HSEsol gives In substituting for Ge in a sheet of SnGeSe4 (25% In) (remark: doubtful: the k-mesh, or the interpolation on it, may be too coarse) a CBM depth below vacuum of 6.25 eV.

In the lab, BN (cubic, F-43m) shows an electron affinity of -0.3 eV. HSE06 predicts that a sheet of hexagonal boron nitride (P$\bar{6}$m2, hexagonal) (3-layer-thick film) has a CBM depth below vacuum of 0.83 eV.

PBEsol gives a (001) slab of α-lead fluoride (7.6 Å thick film) a CBM depth below vacuum of 2.10 eV.

LDA predicts that the (10-10) surface of Mg3SSe2 (P-3m1) (6.6 Å film) has a CBM depth below vacuum of 3.73 eV.

revPBE+D3 predicts that a (110) slab of rock-salt sodium hydride (6.8 Å thick film) has a CBM depth below vacuum of 1.53 eV.

As measured, ZrO2 (phase not stated) has an electron affinity of 2.5 eV. HSE06 gives the (100) surface of ZrO2 (Pca21) (5.3 Å film) (remark: doubtful: the cells may differ in a second way, such as a distortion that only some of them made, so their differences needn't come from the stated change) a CBM depth below vacuum of 3.08 eV.

LDA gives the (001) surface of Ta3N5 (Cmcm) (10.2 Å film) a CBM depth below vacuum of 3.76 eV.

LDA gives the (11-20) surface of CsSbF6 (R-3) (7.6 Å film) a CBM depth below vacuum of 4.55 eV.

When Al2O3 (amorphous) is measured, the electron affinity is 3 eV. PBEsol gives a (110) slab of theta-alumina (11.4 Å thick film) a CBM depth below vacuum of 3.42 eV.

BLYP gives a sheet of Bi$_{4}$Sb$_{2}$Te$_{9}$ a CBM depth below vacuum of 4.04 eV.

LDA predicts that a (010) slab of sinoite (disilicon dinitride oxide) (8.2 Å thick film) has a CBM depth below vacuum of 3.80 eV.

LDA predicts that a (010) slab of monoclinic Al$_{4}$PAs$_{3}$ (Cm, monoclinic) (10.0 Å thick film) has a CBM depth below vacuum of 4.64 eV.

r2SCAN+rVV10 gives a sheet of In2TeSe (R3m) (1 layer) (remark: doubtful) a CBM depth below vacuum of 4.38 eV.

PBE gives a (11$\bar{2}$0) slab of trigonal Ga$_{2}$PAs (P3m1, trigonal) (9.8 Å thick film) a CBM depth below vacuum of 3.85 eV.

PBEsol predicts that a (11$\bar{2}$0) slab of rhombohedral Ga$_{5}$P$_{3}$As$_{2}$ (R3m, rhombohedral) (5.9 Å thick film) has a CBM depth below vacuum of 4.99 eV.

HSE06@PBE predicts that a (10$\bar{1}$0) slab of 2H-aluminum phosphide (10.0 Å thick film) has a CBM depth below vacuum of 3.61 eV.

r2SCAN gives the (110) surface of rock-salt LiCl (Fm-3m) (19.7 Å film) a CBM depth below vacuum of 1.09 eV.

B3LYP predicts that a (010) slab of orthorhombic Zr$_{3}$HfO$_{8}$ (Immm, orthorhombic) (10.4 Å thick film) has a CBM depth below vacuum of 3.78 eV.

HSE06@PBE gives a sheet of monoclinic ZrHf$_{2}$S$_{3}$Se$_{3}$ (Cm, monoclinic) (number of layers: 1) a CBM depth below vacuum of 4.72 eV.

HSE06@PBE gives a sheet of trigonal Al$_{2}$SeS (P$\bar{3}$m1, trigonal) (number of layers: 1) (remark: doubtful) a CBM depth below vacuum of 3.66 eV.

HSE06 gives a (11$\bar{2}$0) slab of rhombohedral Al$_{4}$P$_{2}$AsSb (R3m, rhombohedral) (8.1 Å thick film) a CBM depth below vacuum of 4.02 eV.

MS2 predicts that a sheet of WTe2 (under +2% of biaxial strain in its plane) has a CBM depth below vacuum of 3.93 eV.

HSE06@PBE gives the (11-20) surface of InAl2N3 (P3m1) (9.8 Å film) a CBM depth below vacuum of 3.87 eV.

optB86b-vdW gives a (11$\bar{2}$0) slab of rhombohedral SnSiGe$_{2}$ (R3m, rhombohedral) (H-terminated 8.4 Å slab) a CBM depth below vacuum of 3.80 eV.

RPBE gives a (11$\bar{2}$0) slab of trigonal Zn$_{3}$MgS$_{4}$ (P3m1, trigonal) (3.8 Å thick film) a CBM depth below vacuum of 2.60 eV.

PBE predicts that a (11$\bar{2}$0) slab of trigonal GeSi$_{2}$ (P3m1, trigonal) (H-terminated 7.8 Å slab) has a CBM depth below vacuum of 3.42 eV.

HSE06@PBE gives the (11-20) facet of ordered In0.5Ga0.25Al0.25N (P3m1) (5.1 Å film) a CBM depth below vacuum of 4.50 eV.

PBE gives a (001) slab of orthorhombic CuSrO$_{2}$ (Cmcm, orthorhombic) (4.0 Å thick film) a CBM depth below vacuum of 3.83 eV.

PBE+D3(BJ) predicts that a sheet of monoclinic MoWS$_{4}$ (Cm, monoclinic) (2-layer-thick film) (remark: doubtful) has a CBM depth below vacuum of 4.13 eV.

r2SCAN predicts that a sheet of Pb2Ge6S3Se5 has a CBM depth below vacuum of 3.74 eV.

PBE predicts that a (11$\bar{2}$0) slab of trigonal Ga$_{2}$BAs$_{3}$ (P3m1, trigonal) (3.9 Å thick film) has a CBM depth below vacuum of 3.77 eV.

LDA gives a sheet of PbGeS3 (P21/c) (1 layer) a CBM depth below vacuum of 3.98 eV.